{"formula": "hexagonal ErHPo", "sg": "P-6m2", "xc": "r2SCAN", "shear modulus μ [GPa]": 51, "modulus of elasticity in tension [GPa]": 123}